Computed values

## Ba$_2$Mg$_3$Ge (R-3m)
r²SCAN results
lowest optical phonon at the zone centre (negative if imaginary): 55.11 cm⁻¹

## ZrPtGe (P63mc)
SOGGA results
density of states within about 0.2 eV of the Fermi level: 0.261 states/eV per atom

## Ta5Cr (C2/m), -1% uniaxial strain along [001]
r²SCAN results
density of states within about 0.2 eV of the Fermi level: 1.146 states/eV per atom
energy relative to the unstrained cell: 1.016 meV/atom
uniaxial stress, positive in tension: -1.854 GPa

## Zr$_2$OS (P6$_3$/mmc)
r²SCAN results
density of states within about 0.2 eV of the Fermi level: 0.353 states/eV per atom